Computed values

Ni1 Sn1 Sr8 (space group P-6m2)
functional: DFT (r2SCAN)
ΔH_f: -0.10 eV per atom